Ir7In (Fm-3m) was studied in SevenNet-0 (machine-learned potential) (remark: without LO-TO splitting), where its highest Γ-point phonon frequency equals 181 1/cm.
Ir1 La1 Pd1 (Imma) ((001) biaxial strain, ε = +1.5%) was studied in hybrid DFT (HSE06), where its density of electronic states g(E) within roughly 0.2 eV on either side of the Fermi level equals 0.462 states/eV per atom, its E(ε) − E(0) equals 3.348 meV/atom and its mean in-plane stress (negative in compression) equals 1.799 GPa.
Within hybrid DFT (HSE06), As5 Ga2 In3 (C2) (using the In3Ga2P5 cell parameters) is found to have a calculated direct band gap of 1.440 eV.
Al3 O2 Y6 (I4/mmm) (using the Y6In3O2 cell parameters) was studied in SevenNet-l3i5 (machine-learned potential), where its elastic modulus C44 equals 8.73 GPa, its νH equals 0.360, its polycrystalline longitudinal sound velocity equals 4.467 km/s, its S-wave velocity of the polycrystalline material equals 2.090 km/s and its elastic-constant Debye temperature TD equals 238.5 K.